{"compound": "ordered Hf0.5Zr0.5Se0.75S0.25Te", "system": "2D slab", "method": "DFT-PBEsol", "energy of mixing from HfZrSe2Te2 and HfZrS2Te2 as such sheets [meV/atom]": 0.087}